Q: What does hybrid DFT (HSE06) give for the (210) surface of rock-salt SrS in Fm-3m (ending in SrS over SrS, from the bulk band edges)?
A: The E_vac − E_VBM is 5.2 eV.

Task: estimate the hybrid DFT (HSE06) result for the (0001) PtS2 surface in R-3m (top layer S, then Pt, from the bulk band edges).
Answer: E_vac − E_VBM 6.7 eV